First-principles data

With PBE, we obtain for Hf4Zr2NbN7 (C2/m, no. 12) (uniaxial strain ∥ [001]: +3%) a lattice constant a of 13.98 Å, a lattice constant b of 3.178 Å, a lattice constant c of 8.078 Å, a density of 10.90 g/cm³, a mean distance to the nearest neighbour of 2.240 Å and a shortest distance from Zr to its first shell of neighbours of 2.267 Å.